DFT results

## gas-phase dissociation BiMe3 → BiMe2 + CH3
CCSD(T)//ωB97X-D3(BJ) results
remark: not checked against measurements
0 K bond dissociation energy: 2.14 eV

## gas-phase dissociation InMe2(NH2) → InMe(NH2) + CH3
PBE0-D3(BJ)//ωB97X-D3(BJ) results
remark: not checked against measurements
0 K bond dissociation energy: 2.63 eV

## the gas-phase dissociation Hf(NH2)(NMe2)3 → Hf(NMe2)3 + NH2
r2SCAN-D4//ωB97X-D3(BJ) results
remark: not checked against measurements
0 K bond dissociation energy: 4.40 eV

## gas-phase dissociation TeH(tBu) → TeH + tBu
r2SCAN-D4//ωB97X-D3(BJ) results
remark: not checked against measurements
0 K bond dissociation energy: 1.74 eV

## gas-phase dissociation HfI(NMe2)2 → Hf(NMe2)2 + I
PBE0-D3(BJ)//ωB97X-D3(BJ) results
remark: not checked against measurements
0 K bond dissociation energy: 3.88 eV

## H atom loss from gaseous Si2H6 to form Si2H5
ωB97M-V//ωB97X-D3(BJ) results
remark: not checked against measurements
0 K bond dissociation energy: 3.79 eV

## the gas-phase dissociation (SiMeCl2)2 → CH3SiCl2SiCl2 + CH3, parent molecule: 1,1,2,2-tetrachloro-1,2-dimethyldisilane
ωB97M-V//ωB97X-D3(BJ) results
remark: not checked against measurements
0 K bond dissociation energy: 3.88 eV

## gas-phase dissociation AsH2Ph → AsHPh + H
ωB97M-V//ωB97X-D3(BJ) results
remark: not checked against measurements
0 K bond dissociation energy: 2.94 eV

## gas-phase dissociation BCl(OEt) → BCl + OEt
PBE0-D3(BJ)//ωB97X-D3(BJ) results
remark: not checked against measurements; a structure keeps a stray imaginary mode
0 K bond dissociation energy: 4.26 eV

## gas-phase dissociation HfCpF → HfCp + F
CCSD(T)//ωB97X-D3(BJ) results
remark: not checked against measurements; spin-contaminated
0 K bond dissociation energy: 6.79 eV

## Cl atom loss from gaseous HfCl(NH3) to form Hf(NH3)
ωB97M-V//ωB97X-D3(BJ) results
remark: not checked against measurements
0 K bond dissociation energy: 5.62 eV

## gas-phase dissociation SiMe3(SH) → SiMe2(SH) + CH3
CCSD(T)//ωB97X-D3(BJ) results
remark: not checked against measurements
0 K bond dissociation energy: 3.88 eV